Simulation summary

Hf₆ZrTi₂ (P6/mmm)
functional: DFT-PBEsol
DOS within ~0.2 eV of EF: 0.917 states/eV per atom
isotropic shear modulus μ (Hill approximation): 58.27 GPa
VRH Young's modulus: 149.2 GPa
elastic tensor component C11: 199.1 GPa
elastic tensor component C12: 83.64 GPa
elastic tensor component C13: 55.14 GPa

La₄BBrCl₄(100) slab (C2/m), film thickness 8.6 Å
functional: PBEsol+D3(BJ)
DOS within ~0.2 eV of EF: 0.470 states/eV per atom

Fe₃AlSi₂(110) slab (P4/mmm), film thickness 3.9 Å
functional: HSE12s
DOS within ~0.2 eV of EF: 0.321 states/eV per atom
spin polarisation in the vicinity of the Fermi level: -14.84 %
largest atomic spin magnetic moment: 3.131 μ_B

MgNi₄Ga₃(101̄0) slab (R3̄m), film thickness 5.9 Å
functional: DFT-PBEsol
DOS within ~0.2 eV of EF: 0.608 states/eV per atom

YPd₂Si (P6₃/mmc)
functional: DFT-HSE06
DOS within ~0.2 eV of EF: 0.360 states/eV per atom

HfCrP(001) slab (Pnma), film thickness 3.7 Å
functional: vdW-DF-cx
DOS within ~0.2 eV of EF: 0.983 states/eV per atom
spin polarisation in the vicinity of the Fermi level: -1.98 %
largest atomic spin magnetic moment: 0.124 μ_B

RuPt₈(110) slab (I4/mmm), film thickness 11.7 Å
functional: HISS
DOS within ~0.2 eV of EF: 0.834 states/eV per atom

LaRhPdSi₂(100) slab (I4̄m2), film thickness 6.2 Å
functional: DFT-HSE06
DOS within ~0.2 eV of EF: 0.499 states/eV per atom